Computed values

With harmonic transition-state theory on optB88-vdW//rev-vdW-DF2, we obtain for *Ta(NH3)Br3 → *Ta(HBr)(NH2)Br2 on ε-TaN(10-11) (N-terminated) (remark: the same calculation in rev-vdW-DF2 missed its lab check on barriers; only an estimate, as no saddle converged) a log10 of the forward rate constant in s⁻¹ at 200 °C of -6.4, a log10 of the forward rate constant in s⁻¹ at 300 °C of -3.2, a log10 of the forward rate constant in s⁻¹ at 400 °C of -0.8 and a log₁₀ of the backward rate constant k_b (s⁻¹) at 300 °C of 8.8.